Simulation summary

Within B2GP-PLYP-D3(BJ)//ωB97X-D3(BJ), the gas-phase dissociation HfCp(NMe2)3 → Hf(NMe2)3 + Cp (remark: not checked against measurements) is found to have a bond dissociation energy (BDE) at 0 K of 4.52 eV.